{"formula": "hydrogen interstitial (H_i) in the vicinity of the monolayer MoS2/a-SiO2 interface", "case": "0.4 Å into monolayer MoS2 from interface 2, bonded to 1 O in charge state +1 and to 1 S in charge state -1", "xc": "HSE06+D3(BJ)", "remark": "one site in one model; its depth differs with its charge; this method missed its lab check; includes rebonding", "vertical 0 → +1 transition level above the valence band maximum of monolayer MoS2 [eV]": 0.66, "E_relax after vertical transition (0 → +1) [eV]": 0.90, "ΔQ (+1/0) [amu^½ Å]": 8.0}